formula, functional, remark, "dTS(Ti-C), breaking bond [Å]", "absolute value of the transition-state imaginary frequency, frozen slab [cm-1]", "Q_ads^TS (Bader, net) [e]", "ZPE correction to Ea,fwd [eV]"
the reaction Ti(CH3CH(CH2)CH3)I3* → TiI3* + CH3CH(CH2)CH3* on Al-terminated Al3Ti(110), rev-vdW-DF2, the program warned about an electronic state, 3.02, 53, -1.50, -0.01
reaction TiCpNCl* → TiNCl* + (Cp)* on N/Ti-terminated TiN(100), rev-vdW-DF2, DFT didn't follow the whole path, 3.08, 96, -1.01, -0.08
the reaction Ti(CH3CH(CH2)CH3)F3* → TiF3* + CH3CH(CH2)CH3* on Al-terminated γ-TiAl(110), rev-vdW-DF2, -, 3.69, 112, -2.29, -0.08